Calculated properties

clean (110) facet of Mo, triethylaluminium adsorbed, lateral cell area: 1.12 nm²
functional: r2SCAN+rVV10
closest approach of the molecule's Al to any surface Mo atom: 2.69 Å